interstitial Cl in amorphous InGaZnO4 of low density (4.75 g/cm³) (at a site where it rests at charge -1 as a chloride ion, with Cl bonded to Zn at 2.28 Å, In at 2.83 Å, In at 2.98 Å, Fermi level at the conduction band minimum, against ½Cl2) was studied in r2SCAN (remark: a learned potential made the glass; not checked against measurements; one site in one model), where its energy required to form the defect in charge state -1 equals -1.90 eV.
Within r2SCAN+rVV10, a free-standing (011) film of 8 cation layers cut from polar orthorhombic (Pca21) HfO2 (polar axis c, with 1 × (O²⁻ added on the positive face and O²⁻ taken off on the negative face) per 37 Å² cell) (remark: not checked against measurements; it may have no barrier to the lower form; only metastable) is found to have a distance between cation planes 1 and 2, counting from the positively polarised side of 1.861 Å, a distance between cation planes 2 and 3, counting from the positively polarised side of 1.686 Å, a distance between cation planes 3 and 4, counting from the positively polarised side of 1.693 Å, a distance between cation planes 4 and 5, counting from the positively polarised side of 1.705 Å, a distance between cation planes 5 and 6, counting from the positively polarised side of 1.796 Å and a distance between cation planes 6 and 7, counting from the positively polarised side of 1.790 Å.
Within r2SCAN, a hydrogen interstitial defect in quartz (silica) in #154 (charge -1, C1 symmetry, local vibrational mode: the 2nd highest of 3, a bend or wag of H across its bond to Si) (remark: may lie within the host's longitudinal optical band) is found to have a ¹⁶O → ¹⁸O isotope shift of the harmonic frequency for a nearby O atom of -9.5 cm⁻¹.
Within optB88-vdW//rev-vdW-DF2, the reaction Ru(EtCp)2(g) + 5 CH3CH2OH(g) → Ru(s) + 5 CH3CHO(g) + 7 C2H4(g) (remark: this method missed its lab check, putting depositions too far uphill) is found to have a reaction energy (electronic) of 6.30 eV, a Δ_rG at 200 °C, p_i = 1 bar for every gas of 0.43 eV, a Δ_rG at 300 °C, p_i = 1 bar for every gas of -0.61 eV and a Δ_rG at 400 °C, p_i = 1 bar for every gas of -1.65 eV.
Within r2SCAN, a freestanding 0.91 nm thick membrane with (111) surface orientation, made of molybdenum (Mo) in #229 (10 atomic layers) is found to have a N(E_F) of 0.730 states/(eV atom).